DFT results

r2SCAN meta-GGA gives TaNb₂P₃ (tantalum niobium phosphide) (I4₁md, No. 109) a formation energy per atom of -1.1 eV atom⁻¹.
GGA-PBEsol gives MgY2HfO6 (R-3) a formation energy per atom of -3.4 eV atom⁻¹.
r2SCAN meta-GGA gives Cd₂BeSeTe₂ (Imm2, No. 44) a formation energy per atom of -0.5 eV atom⁻¹.
PET-MAD-S 1.6 (machine-learned potential) predicts that intermetallic La₆Tl₃In (Pmm2, No. 25) has a formation energy per atom of -0.5 eV atom⁻¹.
r2SCAN meta-GGA gives Cd2AsBr (I-42d) a formation energy per atom of -0.5 eV atom⁻¹.
AM05 gives NbMoSi (Ima2) (remark: doubtful: it includes the strain energy of another functional's geometry) a formation energy per atom of -0.5 eV atom⁻¹.
GGA-PBEsol gives intermetallic Co₈RhPt (P4/m, No. 83) a formation energy per atom of 0.0 eV atom⁻¹.
PET-MAD-S 1.6 (machine-learned potential) gives NbSiC (P4/nmm) a formation energy per atom of -0.2 eV atom⁻¹.
r2SCAN+D3(BJ)-ATM predicts that TiRhIr2Al8 (P4/mmm) has a formation energy per atom of -0.5 eV atom⁻¹.
GAM predicts that Sr₂AuSb (strontium gold antimonide) (Fm-3m, No. 225) has a formation energy per atom of -0.6 eV atom⁻¹.
MACE-MPA-0 (machine-learned potential) gives YBiO₄ (yttrium bismuth oxide) (P2/c, No. 13) a formation energy per atom of -2.2 eV atom⁻¹.
vdW-DF2 predicts that SrLaPSe (R3m, No. 160) has a formation energy per atom of -2.0 eV atom⁻¹.
MACE-MPA-0 (machine-learned potential) gives Sn₇C (tin carbide) (Pm, No. 6) a formation energy per atom of 0.3 eV atom⁻¹.
rVV10 gives GeTe₂ (I4/mmm, No. 139) a formation energy per atom of 0.0 eV atom⁻¹.
GGA-PBEsol gives intermetallic PdPt₂Sn₄ (Cm, No. 8) a formation energy per atom of -0.5 eV atom⁻¹.
r2SCAN meta-GGA gives CdHg₄Zn₃Te₈ (cadmium mercury zinc telluride) (P3m1, No. 156) a formation energy per atom of -0.4 eV atom⁻¹.
rVV10 predicts that InGa5Sb3As3 (P3m1) (remark: doubtful: it includes the strain energy of another functional's geometry) has a formation energy per atom of -0.1 eV atom⁻¹.
DFT-LDA gives RuCoNi₂Si₈ (ruthenium cobalt nickel silicide) (P4/mmm, No. 123) a formation energy per atom of -0.5 eV atom⁻¹.
GGA-PBEsol predicts that intermetallic Mg₅Ni (P4/mmm, No. 123) has a formation energy per atom of 0.0 eV atom⁻¹.
GGA-PBEsol predicts that Ta2MoB4 (Immm) has a formation energy per atom of -0.7 eV atom⁻¹.
r2SCAN meta-GGA predicts that ZrSi₄C₂Ge₃ (Imm2, No. 44) has a formation energy per atom of 0.1 eV atom⁻¹.
GGA-PBEsol gives BaO₄I₂ (Ccce, No. 68) a formation energy per atom of -1.1 eV atom⁻¹.
GGA-PBEsol predicts that intermetallic RuCo₂Al₃ (P4/mmm, No. 123) has a formation energy per atom of -0.6 eV atom⁻¹.
PET-OMat-S (machine-learned potential) predicts that CaCd₅P₄ (calcium cadmium phosphide) (P-3m1, No. 164) has a formation energy per atom of -0.3 eV atom⁻¹.